DFT results

monoclinic zirconium dioxide in P2₁/c, no. 14, Ga–Nb defect pair (Ga_Zr–Nb_Zr), +1 charge state, S = 1/2, symmetry close to C1 | r2SCAN on HSE06 geometries (remark: a lower, rearranged state exists) | net unpaired spin on all gallium atoms combined: -0.01 electrons | net unpaired spin on all niobium atoms combined: 0.00 electrons | net unpaired spin on all oxygen atoms combined: 1.04 electrons | net unpaired spin on all zirconium atoms combined: -0.03 electrons
rutile tin dioxide, Ga–Ga defect pair (Ga_Sn–Ga_Sn), spin-1/2 center with charge -1, near-Cs symmetry | DD-PBE0 on HSE06 geometries | net unpaired spin on all gallium atoms combined: -0.01 electrons | net unpaired spin on all oxygen atoms combined: 1.02 electrons | net unpaired spin on all tin atoms combined: -0.01 electrons